Task: estimate the r2SCAN shifted to the HSE06 gap result for CsRbTc2O8 (R-3m).
Answer: photon energy hν at the 1 per micron onset of direct absorption 5.20 eV, computed absorption edge offset above E_g 0.13 eV, photon energy hν at the 10 per micron onset of direct absorption 5.20 eV, direct absorption coefficient at 589 nm 0.00 per μm and ideal PCE at 0.5 μm absorber thickness (direct transitions only) 0.0 %

Task: estimate the r2SCAN+rVV10 result for C12H15ClN2OS (P-1).
Answer: shortest H–O bond length 1.00 angstrom, shortest C–H bond length 1.08 angstrom, shortest C–N bond length 1.27 angstrom, NN C–C separation 1.39 angstrom, shortest C–O bond length 1.39 angstrom and shortest C–Cl bond length 1.74 angstrom

Q: What does DFT-r2SCAN give for orthorhombic PdCu5Au6 (Cmmm)?
A: The ρλ figure of merit along the worst transport axis is 11.0 ×10⁻¹⁶ Ω m².

Task: estimate the DFT-r2SCAN result for monoclinic NaCePu2S4 (P2/m).
Answer: volume per atom 23.5 Å3/atom